Calculated properties

formula & system & theory & remark & net reaction energy per atom removed [eV] \\
\hline
fluorinated monoclinic ZrO2(-111), with 18.0 F per nm² & reaction Zr* + 4 F* + 3 HI(g) → Zr vacancy + ZrFI3(g) + 3 HF(g) at a top Zr atom (originally bonded to 6 F; already out on the surface, 6.4 Å from its lattice site), in a rebuilt form of the surface, 1.33 nm² cell & HSE06-D3(BJ)//r²SCAN+rVV10 & r2SCAN+rVV10 missed its lab check on which materials etch; the surface has many rebuilt forms, and lower ones may exist; the surface is metastable, as it has a lower form & 3.08 \\